Computed values

When the (11-20) surface of Nb2MoCN2 (P-6m2) (7.4 Å film) is calculated with PBE, the specific surface energy is 2.6 J/m2.
When the (10-10) surface of Ta2NbC3 (P-3m1) (10.9 Å film) is calculated with PBEsol, the specific surface energy is 3.7 J/m2.
We ran PET-OMat-S (machine-learned potential) on the (100) face of ThCr2Si2-type CeIr$_2$Si$_2$ (8.1 Å thick film) and found that its specific surface energy is 1.7 J/m2.
We ran MACE-MPA-0 (machine-learned potential) on the (11-20) face of MnFeNi (#156) (6.1 Å thick film) and found that its specific surface energy is 2.5 J/m2.
When the (11-20) face of CoAl (#187) (8.1 Å thick film) is calculated with MACE-MPA-0 (machine-learned potential), the specific surface energy is 1.9 J/m2.
When the (110) face of NbP (#109) (3.5 Å thick film) is calculated with WC (remark: doubtful: it includes the strain energy of another functional's geometry), the specific surface energy is 2.4 J/m2.
We ran LDA on the (001) face of WMo$_2$ (#69) (13.3 Å thick film) (remark: doubtful: it includes the strain energy of another functional's geometry) and found that its specific surface energy is 3.3 J/m2.
When the (11-20) face of MgBe$_2$As$_2$ (#164) (11.3 Å thick film) is calculated with r2SCAN, the specific surface energy is 0.8 J/m2.